Computed values

## Ni2Al3 (P-3m1), Ta migration by the vacancy mechanism, on Al's site, paired with a vacancy of Al
r2SCAN meta-GGA results
remark: not checked against measurements
impurity–vacancy binding energy (positive if attractive): 0.31 eV

## beta-Ga2O3, fluorine-on-oxygen substitution neighboring a titanium-on-gallium substitution, charge +1, spin 1/2, on the O site with 3 Ga at a mean 1.91 Å and the Ga site with 6 O at a mean 2.00 Å, about C1 symmetry, nucleus: Ga with 6 O at 1.93 to 2.09 Å, 3.03 Å from the atom with the most spin
HSE06 hybrid DFT results
remark: the isotropic part lacks core polarization
gallium-69 contact hyperfine constant: 131 MHz
anisotropic part (A∥ − a_iso)/2 of the ⁶⁹Ga hyperfine interaction: 1.57 MHz

## antimony atom replacing selenium in a free-standing 1T-SnSe2 monolayer
HSE06 hybrid DFT results
remark: depends on the cell's size; not checked against measurements
charge-neutral formation energy, solid Sb and solid Se references: 1.62 eV

## SiO2(101) (α-cristobalite, 4.9 NH2/nm²), band of the Si-N stretch of NH2 bonded to Hf and Si (2 modes per cell) at the reacting site after the step N-H* + HfCl4 → N-HfCl3* + HCl, cell area 1.6 nm²
HSE06-D3(BJ) results
remark: not checked against measurements; one of several forms of this termination; the product may have lower forms
infrared intensity per cell for polarization perpendicular to the surface: 47 km/mol

## rutile SnO2, copper-on-tin substitution, charge 0, spin 3/2, about C2v symmetry, nucleus: Sn with 6 O at 2.05 to 2.08 Å, 3.69 Å from the atom with the most spin, mean of 4 alike
PBEsol on HSE06 geometries results
remark: the ground state is unsure; the isotropic part lacks core polarization
¹¹⁹Sn isotropic hyperfine parameter: 6.46 MHz
anisotropic ¹¹⁹Sn hyperfine coupling constant b (A∥ = a + 2b): -1.82 MHz

## bulk AlAs (F-43m) in which C substitutes for 6.25% of the Al (N_C = 1.4×10²¹ cm⁻³), neutral dopants arranged periodically, fixed undoped r2SCAN cell, without spin-orbit interaction
r2SCAN meta-GGA results
remark: not checked against measurements
theoretical E_g(doped) − E_g(undoped), taken between host-like band edges: -0.073 eV

## the reaction Al(CH3)* → Al* + CH3* on Al-terminated Al3Ti(110) precovered with 10.7 C per nm², 1.4 nm² cell
r2SCAN+rVV10//rev-vdW-DF2 results
remark: the same calculation in rev-vdW-DF2 missed its lab check on clean surfaces' barriers; the surface itself rearranges; the layer has a lower arrangement that the search missed; the saddle has no imaginary mode on a rigid slab; may include a further rebuilding of the surface
activation energy from the adsorbed reactant: 0.63 eV

## a-In-La-O (In:La = 5:1) containing an H_i defect, site mean
HSE06 (relaxed in HSE06) results
remark: a learned potential made the glass; probably too shallow; leaves out levels buried in the valence band, so may be too shallow
occupied Kohn-Sham level of H relative to the CBM, charge state -1: -2.06 eV

## W2C (P-31m), Pt migration by the vacancy mechanism, on W's site, paired with a vacancy of W
RPBE on r2SCAN geometries results
remark: the same calculation in r2SCAN missed its lab check
E_a for diffusion at constant c_v: 2.59 eV

## tetragonal MoSi2(110) ∥ 3C-SiC(111) (Si-terminated) coincidence interface with Al on an Mo site, 1 solute per 0.71 nm², 4:9 surface unit cell match, twist angle 0.1°, SiC strain -2% and -2.3%
r2SCAN meta-GGA results
remark: this method missed its lab check; an idealized interface, with no sites tried inside the SiC
Rice-Wang embrittlement energy per solute atom, signed negative for embrittlers and positive for cohesion enhancers, solute ending up on the MoSi2 fracture surface: -0.90 eV
ΔW_sep/A, solute on the MoSi2 fracture surface: -0.20 J/m²

## monoclinic HfO2, niobium-on-hafnium substitution neighboring a hydrogen interstitial, charge -1, spin 1/2, about C1 symmetry, nucleus: Nb with 1 H at 1.76 Å and 7 O at 2.08 to 2.32 Å, part of the defect and with the most spin
r2SCAN on HSE06 geometries results
remark: not checked against measurements
⁹³Nb quadrupolar coupling constant (C_Q): -42.1 MHz

## monoclinic ZrO2(001) hydroxylated to 7.5 bridged OH groups/nm², Ti atom (in C9H21O3Ti; bonded to 3 O, and to 3 O of the surface) of the adsorbed product of the step O-H* + Ti(OiPr)4 → O-Ti(OiPr)3* + iPrOH, coverage 0.93 × 10¹⁴ cm⁻²
HSE06 ΔSCF on r2SCAN+rVV10 geometries results
remark: its lab check passed, but had no case like this; its calibration, in a metal, may not carry over; the product may have lower forms; less sure for a transition metal in a compound
Ti 2p3/2 BE (vs. E_vac of the adsorbate-free surface, one-point calibration to experiment): 462.74 eV

## amorphous InGaZnO_x (In/Ga/Zn molar ratio 1/1/2), O atom (bonded to 1 In and 3 Zn; 3.83 Å from the defect) at interstitial H (charge -1; as a hydroxyl; nearest metals Zn at 2.4 Å, Zn at 2.5 Å, Zn at 2.5 Å, Ga at 2.5 Å and Zn at 2.9 Å)
HSE06 on r2SCAN geometries results
remark: such values missed their lab check; a learned potential made the glass; it may ionize in a larger cell; metals trap two of the electrons, and in HSE06 such forms are almost never as stable as charge +1
¹⁷O quadrupole coupling constant (C_Q): 2.55 MHz

## amorphous InGaZnO_x (In/Ga/Zn molar ratio 3/1/2), In atom (neighbours O at 2.06, 2.10, 2.13, 2.13 and 2.17 Å; nearest metal Zn at 2.87 Å; 6.23 Å from the defect) at an O vacancy holding one H (charge 0; as H on metal; the missing O was bonded to 2 In and 1 Ga; nearest metals Ga at 1.8 Å, In at 2.4 Å, In at 2.5 Å, Ga at 3.1 Å and Zn at 3.2 Å)
r2SCAN meta-GGA results
remark: a learned potential made the glass; it may ionize in a larger cell; this form is never the stable one in HSE06
s contribution to the local spin moment in the PAW sphere: 0.003 electrons
n_p↑ − n_p↓ within the atomic PAW sphere: 0.001 electrons
n_d↑ − n_d↓ in the atom's PAW sphere: 0.001 electrons

## 4H-SiC (P6_3mc, no. 186), oxygen-on-carbon substitution neighboring a titanium-on-silicon substitution, 4H polytype, charge -1, spin 1/2, on the hexagonal site of C and the quasi-cubic site of Si, about Cs symmetry, nucleus: O with 2 Si at 1.68 Å and 1 Ti at 2.04 Å, part of the defect, 2.04 Å from the atom with the most spin
DD-PBE0 on HSE06 geometries results
isotropic ¹⁷O HFCC: 8.97 MHz
A_dip(¹⁷O) (A∥ = A_iso + 2A_dip): 0.62 MHz
N↑ − N↓ in the atom's Voronoi cell: 0.003 electrons

## (10-10) surface of AlN with one NH2 group bonded to each outermost aluminum and one hydrogen atom to each outermost nitrogen, band of the symmetric N-H stretch of hydrogen-bonded NH2 bonded to Al (one mode per cell) at the reacting site before the step N-H* + N-Hf(NH2)3* → (N)2Hf(NH2)2* + NH3 (earlier: HfCl4 binds at N-H and loses Cl as HCl, then NH3 replaces the grafted group's Cl with NH2, releasing HCl (three times)), cell area 0.9 nm²
r2SCAN+rVV10 results
wave number (harmonic): 3415 cm-1
harmonic frequency of the deuterated isotopologue (D replacing H): 2475 cm-1

## the gas-phase oxidative addition Ru(chd)(CO)2 + PH3 → RuH(PH2)(chd)(CO)2, chd: 1,3-cyclohexadiene
ωB97M-V//ωB97X-D3(BJ) results
remark: this method missed its lab check on activation energies
enthalpy of the singlet transition state for step 2 of 2 relative to the separated reactants at 298 K: -57.1 kJ/mol

## polar Pca2₁ phase of ZrO2 with 9.38 cat.% La and 9.38 cat.% V, fully relaxed, one Zr26La3V3O64 SQS, uniform shift-across (SA) switching path through Pbcm, O passing through the cation planes
DFT-LDA results
remark: the same calculation in r2SCAN+rVV10 missed its lab check; the polar phase is strongly distorted; real films switch at far lower fields
homogeneous-switching coercive field from the path's steepest slope, forward: 18.3 MV/cm
homogeneous-switching coercive field from the path's steepest slope, backward: 12.6 MV/cm

## aqueous [Ce(C2H4O7P2)(H2O)4]⁻, roughly pentagonal bipyramidal, doublet, ligand bound by 3 phosphoryl O, protonated at alcohol O; ligand, in any protonation state: 1-hydroxyethane-1,1-diphosphonate
ωB97M-V/SMD//B3LYP-D4 with no outer waters results
min. WBO(Ce–O_phosphoryl): 0.35
highest Ce–phosphoryl O Wiberg bond index to the ligand: 0.58
smallest Wiberg bond order among the Ce–OH2 bonds: 0.26
highest WBI among the Ce–H2O bonds: 0.30

## regular Si–Si bond with 2 extra F near the interface of SiO2 on Si0.75Ge0.25(001) strained to the silicon lattice, in the Si0.75Ge0.25, 1.6 Å away from interface 1
r2SCAN meta-GGA results
remark: one site in one model; shallow levels aren't counted; its depth differs with its charge
charge state stable throughout the band gap of Si0.75Ge0.25: 0.00 e

## CH3CH(CH3)OH* → CH3CH(CH2)OH* + H* step on an Ru(0001) slab with 1.9 chd per nm² already adsorbed, 1.59 nm² cell, chd: 1,3-cyclohexadiene
rev-vdW-DF2 results
remark: this method missed its lab check on clean surfaces' barriers; the clean surface's cell may differ in width
transition-state energy relative to that on the clean surface, both referenced to the gas phase: 0.32 eV

## Mo (Im-3m), Ru-H pair (Ru on Mo's site and interstitial H), 108-site supercell, 2.85 Å apart, sharing 2 host neighbours, H beside 4 Mo
r2SCAN meta-GGA results
shortest H-Mo interatomic distance: 1.83 angstrom

## HfZrO4 (Pc), Sc on Hf's site next to Ta on Hf's site, polar orthorhombic phase, Hf and Zr in alternate (001) planes, charge -1, spin 1/2, about C1 symmetry, nucleus: O with 2 Zr at 2.13 to 2.20 Å, 1 Sc at 2.15 Å and 1 Ta at 2.20 Å, 2.2 Å from the atom with the most spin
r2SCAN on HSE06 geometries results
nuclear quadrupole coupling constant of ¹⁷O: 0.97 MHz
N↑ − N↓ in the atom's Voronoi cell: 0.035 electrons

## CdS (P6_3mc, no. 186), wurtzite, (0001)[1-100] shear, all other stress components relaxed
HSE06 on r2SCAN geometries results
remark: on a coarse k-mesh that may miss the band edges
E_g at σ_max(r2SCAN): 1.73 eV